Computed values

CoAl (cobalt aluminide) [Pm-3m], F interstitial defect (F(i)), most stable site, F next to 2 Al and 2 Co; DFT (r2SCAN) (remark: run without spin, though r2SCAN would give the crystal moments); F Bader charge: -0.97 e; F Bader volume: 8.0 Å^3